DFT results

PBEsol on r2SCAN geometries run on Ta (Im-3m), Co migration by the vacancy mechanism, on Ta's site, paired with a vacancy of Ta (remark: the same calculation in r2SCAN missed its lab check on differences between solutes) finished: activation energy for diffusion including vacancy formation, thermal equilibrium vacancies = 4.46 eV, Q at fixed vacancy concentration = 1.18 eV
r2SCAN+rVV10 run on bare Ru(0001) surface, full inhibitor layer of benzenethiol (bound by PhSH → C6H5* + S* + ½ H2), 1.57 nm² cell, 1.9 molecules per nm² (remark: this method missed its lab check on layers' densities and losses; the first product reacted further; this form may be reached only by further steps) finished: total reaction energy of the layer divided by its number of molecules = -4.87 eV, reaction energy for re-adsorption of the most weakly bound molecule = -4.58 eV
r2SCAN+rVV10 run on wz-AlN:Ca,Ta with 25% Ca and 12.5% Ta as percentages of all cation sites, stress-free, one quasi-random Al30Ca12Ta6N48 cell finished: effective CN of N = 3.3, average bond length of N = 1.940 Å
r2SCAN ΔSCF on HSE06 geometries run on SiO2 on polar GaN surfaces, Si atom (bonded to 4 O at 1.57 to 1.81 Å; 2.9 Å from the defect's centre; 2.5 Å into the amorphous SiO2 from the interface at the Ga face (0001) of GaN) at an O vacancy (charge +2; 1.2 Å into the amorphous SiO2 from the interface at the Ga face (0001) of GaN) in a stack (remark: atoms' shifts narrowly missed their lab check; one small model of the interface; atoms move off their sites; the frozen core made Si's shifts 12% too large in test molecules) finished: Si 2p BE shift (reference: mean peak position inside the amorphous SiO2, defect absent) = 0.96 eV
LAK + defect scattering theory run on Ni2Si (dinickel silicide) (Pnma, no. 62), off-center substitutional F at the Ni site, the 4c Ni site whose nearest neighbor is Si at 2.29 Å (remark: not checked against measurements) finished: direction-averaged residual resistivity per atomic percent in the dilute limit = 25.4 μΩ cm per at.%
HSE06 on r2SCAN geometries run on amorphous multicomponent oxide with In, Ga and Zn cations in a mole ratio of 4:2:3, In atom (bonded to 5 O; 3.23 Å from the defect) at an O vacancy holding one H (charge +1; as H on metal; the missing O was bonded to 3 In; nearest metals In at 2.1 Å, In at 2.2 Å, In at 2.4 Å, In at 3.1 Å and In at 3.2 Å) (remark: such values missed their lab check, which had only other elements; a learned potential made the glass) finished: ¹¹⁵In quadrupolar coupling constant C_Q = -111 MHz
r2SCAN with HSE06 band edges run on magnesium aluminate spinel, Mo(Mg) (remark: less sure for a partly filled d or f shell; an unsure finite-size correction; the host's gap may be too narrow) finished: (+4/+3) level relative to the valence band maximum = 1.25 eV, (+4/+3) level's depth below the conduction band minimum = 5.93 eV, (+3/+2) level relative to the valence band maximum = 1.73 eV, (+3/+2) level's depth below the conduction band minimum = 5.45 eV
harmonic transition-state theory on r2SCAN+rVV10//rev-vdW-DF2 run on surface decomposition of CH3C(CH3)NH* to CH3C(CH3)N* + H* on the Si termination of Mo3Si(110) (remark: the same calculation in rev-vdW-DF2 missed its lab check on barriers) finished: decadic logarithm of the forward rate coefficient in s⁻¹ at 200 °C = 4.1, decadic logarithm of the forward rate coefficient in s⁻¹ at 300 °C = 6.0, decadic logarithm of the forward rate coefficient in s⁻¹ at 400 °C = 7.4, log₁₀(k_−1/s⁻¹), reverse step, per site with θ = 1 for each reacting adsorbate, T = 300 °C = 3.2, log10 of the reactive sticking coefficient at 300 °C = -0.7
r2SCAN molecular dynamics run on β-Si3N4(0001) with 6.0 Si-H and 6.0 NH per nm², recoil ejection of NH from the surface, kick along the outward normal to the group NH as a whole, which has 2 N-Si bonds to the surface and whose N lies 1.22 Å below the highest atom, 1.50 nm² cell at 0 K (remark: not checked against measurements; the threshold for a recoil of one of its atoms alone could be quite different) finished: min. recoil energy required for ejection = 10.9 eV, threshold recoil energy divided by the unrelaxed removal energy = 1.48
r2SCAN-D4//ωB97X-D3(BJ) run on gas-phase ion-pair formation e⁻ + BMe2(NCO) → BMe2⁺ + NCO⁻ + e⁻ (remark: not checked against measurements) finished: thermodynamic threshold (T = 0 K) = 8.39 eV
transition-state theory on rev-vdW-DF2//r2SCAN+rVV10 run on a-SiO2 with an OH site density of 4.1 sites/nm², (cyclopentadienyl)tris(dimethylamido)hafnium adsorbed on a full inhibitor layer of 1,2,4-triazole (bound by triazole + OH* → C2H2N3* + H2O; 3.4 per nm²), 1.45 nm² cell, gas at 10 Pa (remark: not checked against measurements; one patch of a glass that a learned potential made; the slab has a lower form; with estimated vibrations) finished: base-10 logarithm of the equilibrium fractional coverage of the intact adsorbate at 250 °C, without reactions = -8.6
r2SCAN run on the (10-15)[1-210] symmetric tilt grain boundary in hcp Hf (remark: may depend on the cell's size) finished: r_void,max (void center to nearest nucleus) = 2.39 Å
r2SCAN+rVV10 run on pristine amorphous HfO2, MoCl5 adsorbed on a full inhibitor layer of aniline (bound by aniline → C6H6N* + H*; 1.7 per nm²), 1.19 nm² cell (remark: not checked against measurements; includes a rearrangement of the surface; one patch of a glass that a learned potential made) finished: molecular adsorption energy, E(surface + molecule) − E(surface) − E(molecule) = -2.60 eV
HSE06 run on GaN (gallium nitride), V(N)-Fe(Ga), charge +3, spin 5/2, about C3v symmetry, nucleus: Ga with 4 N at 1.94 to 1.96 Å, 4.11 Å from the atom with the most spin, mean of 3 alike (remark: the isotropic part lacks core polarization) finished: ⁶⁹Ga isotropic hyperfine coupling = -0.42 MHz, Ga-69 dipolar hyperfine constant A_dip (A∥ = A_iso + 2A_dip) = 0.26 MHz
HSE06 ΔSCF run on amorphous HfO2/amorphous In3GaZn2O8 heterostructure, In atom (bonded to 5 O at 2.06 to 2.25 Å; 4.7 Å into the amorphous In3GaZn2O8 from the interface) in a stack (remark: atoms' shifts narrowly missed their lab check; one small model of the interface) finished: In 3d chemical shift from the average binding energy in the bulk-like region of the amorphous In3GaZn2O8 = 0.34 eV
CCSD(T)//ωB97X-D3(BJ) run on dissociative ionization of gaseous SiClBrI into SiClI + Br⁺ + 2 e⁻ by electron impact (remark: not checked against measurements) finished: thermodynamic threshold (T = 0 K) = 13.82 eV
LDA run on Pca2₁ Hf0.5Zr0.5O2 with 12.5% Sn on the cation sites, stress-free, one quasi-random Hf14Zr14Sn4O64 cell (remark: not checked against measurements) finished: mean electronic dielectric constant = 5.30
transition-state theory on rev-vdW-DF2//r2SCAN+rVV10 run on rebonded SB steps on clean Si(001)-(2×1), reaction Si2H6(g) → Si2H5* + H* (dissociative adsorption) at two neighbouring rebonded atoms at a step's foot (bare Si and bare Si), 4.73 nm² cell (remark: r2SCAN+rVV10 missed its lab check on barriers; the steps were kept buckled, though a level form with spins is lower in some methods) finished: base-10 logarithm of the per-site rate (s⁻¹, per free site) of barrier crossing from the gas at 1 Torr and 400 °C = 4.6, base-10 logarithm of the per-site rate (s⁻¹, per free site) of barrier crossing from the gas at 1 Torr and 600 °C = 3.9, base-10 logarithm of the per-site rate (s⁻¹, per free site) of barrier crossing from the gas at 1 Torr and 800 °C = 3.6, base-10 logarithm of the per-site rate (s⁻¹, per free site) of barrier crossing from the gas at 1 Torr and 1000 °C = 3.3
r2SCAN+rVV10 run on free-standing Hf0.5Zr0.5O2 slab (parent phase: monoclinic P21/c, orientation: (001), cation layers: 6), Hf and Zr in alternate planes, 1×2 cell, bare (remark: the same calculation in HSE06 missed its lab check; the k-mesh can miss a band edge) finished: IE from the bulk valence band edge (two-face mean) = 7.97 eV
r2SCAN ΔSCF on r2SCAN+rVV10 geometries run on distorted, bare (100) slab of cubic TaN, O atom (bonded to H and C, and to Ta of the surface) of intact adsorbed acetic acid, coverage 0.65 per nm² (remark: not checked against measurements; the thin slab distorts; the surface is metastable, as it has a lower form; the slab is probably too thin, so it may be 0.4 eV off; at best metastable, as a reacted form is lower) finished: O 1s BE shift (adsorbate-free surface WF added, ref. O bound to H and C in AcOH gas) = -3.20 eV, initial-state part of the O 1s shift (relative to O bonded to H and C in gaseous AcOH, after adding the adsorbate-free surface's work function) = 0.00 eV, final-state (screening) part of the O 1s shift (relative to O bonded to H and C in gaseous AcOH, after adding the adsorbate-free surface's work function) = -3.20 eV
rev-vdW-DF2//r2SCAN+rVV10 run on amorphous MoO3, OH coverage 4.1 nm⁻² (native MoOx model), tricarbonyl(trimethylenemethane)ruthenium adsorbed on a full inhibitor layer of (dimethylamino)trimethylsilane (bound by SiMe3(NMe2) + H* → SiC3H9* + C2H7N; 2.7 per nm²), 1.46 nm² cell (remark: not checked against measurements; one patch of a glass that a learned potential made) finished: molecular adsorption energy, E(surface + molecule) − E(surface) − E(molecule) = -0.42 eV
r2SCAN ΔSCF on HSE06 geometries run on amorphous Al2O3/amorphous SiO2 heterostructure, O atom (bonded to 3 Al at 1.79 to 1.90 Å; 3.4 Å from the defect's centre; 3.8 Å into the amorphous Al2O3 from the interface) at an O vacancy (charge +2; 4.4 Å into the amorphous Al2O3 from the interface) in a stack (remark: atoms' shifts narrowly missed their lab check; one small model of the interface; includes a wider rearrangement of the stack) finished: O 1s core-level shift relative to the same atom in the defect-free structure = 1.10 eV
r2SCAN+rVV10 run on bare Mo(110), C atom (bonded to 3 F and C; C-F 1.33 to 1.38 Å, C-C 1.50 Å) of intact adsorbed hexafluoroacetylacetone (enol), coverage 0.89 per nm² finished: height relative to the topmost heavy atom of the surface before adsorption = 3.1 Å
r2SCAN+rVV10 on rescaled rev-vdW-DF2 geometries run on C in place of one Si atom 5.4 Å below the Si-terminated C49-TiSi2(021) surface, axes a < c < b (remark: the same calculation in rev-vdW-DF2 missed its lab check on pure metals; the real surface would probably be partly covered by its own adatoms) finished: substitutional incorporation energy (C supplied by gaseous CH4 minus 2 H2, displaced Si going to crystalline Si) = 3.07 eV
CCSD(T)//ωB97X-D3(BJ) run on the gas-phase dissociative electron attachment e⁻ + InMe(SH) → InMe + SH⁻ (remark: not checked against measurements) finished: thermodynamic threshold (T = 0 K) = -0.49 eV
B2GP-PLYP-D3(BJ)//ωB97X-D3(BJ) run on gas-phase dissociative attachment (e + ZrCl3(OSiH3) → SiH3O⁻ + ZrCl3) (remark: not checked against measurements) finished: thermodynamic threshold (T = 0 K) = 2.65 eV
RPBE//rev-vdW-DF2 run on the reaction MoBr4* → MoBr3* + Br* on Mo/N-terminated β-Mo2N(001) (remark: it probably has a faster way to split; a reactant or product has no intact minimum) finished: barrier height from the adsorbed reactant to the transition state = 0.72 eV, ETS relative to the gas-phase reactant = -3.23 eV
PBE0-D3(BJ)//ωB97X-D3(BJ) run on gas-phase dissociative electron attachment e⁻ + CuCl(SMe2) → CuCl⁻ + Me2S (remark: not checked against measurements) finished: thermodynamic threshold (T = 0 K) = 0.42 eV
transition-state theory on rev-vdW-DF2//r2SCAN+rVV10 run on bare W(110) surface, HfCl4 adsorbed on a full inhibitor layer of butanethiol (bound by BuSH → C4H9* + S* + ½ H2; 2.7 per nm²), less one molecule per cell,, 1.48 nm² cell (remark: not checked against measurements; with estimated vibrations) finished: Arrhenius desorption activation energy of the intact molecule at 250 °C = 1.82 eV, log10(k_des/s⁻¹) for molecular desorption at 150 °C = -3.4, log10(k_des/s⁻¹) for molecular desorption at 250 °C = 0.8, log10(k_des/s⁻¹) for molecular desorption at 350 °C = 3.6
r2SCAN + T-matrix and Boltzmann transport run on zinc blende boron phosphide (F-43m, no. 216), Cr(B), charge +1, 2 unpaired electrons, no free-carrier scattering (remark: this method missed its lab check on dopants that give free carriers; leaves out scattering by the defect's spin or reorientation) finished: lattice thermal conductivity (LTC) with 1 × 10^17 defects/cm^3 at T = 300 K = 467 W/(m·K), lattice thermal conductivity at 300 K for a defect concentration of 1 × 10¹⁸ cm⁻³ = 432 W/(m·K), κL at 300 K with 1 × 10¹⁹ defects/cm³ = 317 W/(m·K), 300 K lattice thermal conductivity at a defect density of 1E20 cm-3 = 149 W/(m·K), κ_lat(300 K) at a defect concentration of 1×10²¹ cm⁻³ = 51.2 W/(m·K)
LAK ΔSCF on r2SCAN geometries run on InGaZnO4 (amorphous), O atom (neighbours Zn at 1.99 Å (which has 4 O), In at 2.01 Å (5 O), In at 2.18 Å (6 O); 3.32 Å from the defect) at an O vacancy (charge 0; the missing O was bonded to 1 In and 3 Zn; nearest metals Zn at 1.6 Å, In at 1.7 Å, Zn at 1.8 Å, Zn at 2.8 Å and Zn at 3.3 Å) (remark: not checked against measurements; a learned potential made the glass; includes a lasting rearrangement of the glass) finished: O 1s core-level shift (CLS) from the mean O binding energy in the pristine film = -0.56 eV
HSE06 ΔSCF on r2SCAN+rVV10 geometries run on Si0.5Ge0.5(100)-(2×1) with the dangling bond of every dimer atom saturated by one H, C atom (in C2H2F3O2; bonded to H, 2 O and C) of reacted CF3COOH (turned into C2H2F3O2 (with H from the slab, on Si)), coverage 0.82 per nm² (remark: not checked against measurements; one random arrangement of the alloy; other products may be lower) finished: ΔEB(C 1s) relative to C coordinated by 2 O and one C in CF3COOH gas = -3.33 eV